* C18H18Cl2F4N2Pd [No. 2]: r²SCAN+rVV10 mean atoms-in-molecules (AIM) charge on N -1.27 e, mean atoms-in-molecules (AIM) charge on H 0.09 e, mean atoms-in-molecules (AIM) charge on Pd 0.73 e, mean atoms-in-molecules (AIM) charge on C 0.23 e, mean atoms-in-molecules (AIM) charge on Cl -0.58 e, mean atoms-in-molecules (AIM) charge on F -0.69 e
* Hf5Ir3 [No. 193]: DFT (r2SCAN) bare plasma frequency ωpl 2.29 eV, RMS Fermi velocity 2.11 ×10⁵ m/s, ρ0λ product 22.5 ×10⁻¹⁶ Ω m², smallest intraband plasma frequency 1.85 eV, ωp,max 2.97 eV, ρλ along the most favorable axis 15.3 ×10⁻¹⁶ Ω m²
* Ir3InGa2 [No. 123]: DFT (r2SCAN) ε2^inter(0.5 eV) 36, ε2^inter(0.75 eV) 22, ε2^inter(1 eV) 16, ε2^inter(1.25 eV) 13, ε2^inter(1.5 eV) 14, ε2^inter(2 eV) 15
* CaBi2 [No. 63]: r²SCAN+rVV10 compression modulus 42 GPa